DFT results

formula, case, functional, remark, onset of the O K-edge absorption (where the cross-section reaches 0.25 Mb) [eV], centroid of the O K-edge absorption (over 528 to 548 eV) [eV], peak energy of the O K-edge absorption (1st of 2 peaks) [eV], peak energy of the O K-edge absorption (2nd of 2 peaks) [eV]
low-density amorphous InGaZnO₄ (4.75 g/cm³), "O atom (neighbours Ga at 1.82 Å (which has 4 O), Zn at 1.94 Å (4 O), In at 2.04 Å (4 O)), quenched structure 2, no defects, broadening of 1 eV, energy axis shifted so the ZnO peak matches experiment", LAK with a full core hole on r²SCAN geometries, such values missed their lab check; a learned potential made the glass, 531.58, 538.55, 537.2, 542.2